Al2InGaTe4 (space group I222, #23) by DFT-PBEsol (remark: doubtful: the cell and its end members may not have kept one structure) → excess enthalpy over a mechanical mixture of I422 In3GaTe4 and I422 Al3GaTe4 55.37 meV/atom
nickeline (nickel monoarsenide), (11-20) slab, 5.4 Å film by DFT-PBEsol → mean nearest-neighbour (NN) spacing 2.322 angstrom, geometric slab thickness excluding atomic radii 3.627 angstrom, shortest interatomic distance d_min 2.287 angstrom
rock-salt zirconium(IV) carbide (space group Fm-3m, #225) by rSCAN → mean density of states in a window of roughly ±0.2 eV centred on E_F 0.134 states/eV per atom
In4Te2SeS, 2D sheet by revPBE+D3(BJ) → theoretical band gap E_g 1.4 eV